Simulation summary

Q: What does r²SCAN give for Co4Ni4Ir in C2/m?
A: The formation energy is 0.00 eV/atom.

Q: What does r²SCAN give for SrTiRuP2 in I-4m2?
A: The formation energy is -1.09 eV/atom.